[RPBE on r²SCAN+rVV10 geometries] parallel-plate capacitor of wurtzite-type Al0.67Sc0.33N(0001) with both Pt(111) plates grounded, 8 cation planes thick, ordered alloy with zigzag chains of the rarer cation, fcc Pt strained to fit the film, abrupt single-domain model, with Sc in place of all the outermost cations at its top interface, polarized away from the top interface (remark: not checked against measurements): electric field in the film perpendicular to the interfaces (positive in the polarisation direction) = -1.0 MV/cm
[RPBE on r²SCAN+rVV10 geometries] ferroelectric Pca2_1 HfO2(001) film sandwiched between W(110) electrodes under short-circuit conditions, 8 cation planes thick, bcc W strained to fit the film, abrupt single-domain model, polarization counted from cubic fluorite, with 1/2 N added for each outermost cation at its top interface, polarized away from the top interface (remark: not checked against measurements): electric field in the film perpendicular to the interfaces (positive in the polarisation direction) = 2.2 MV/cm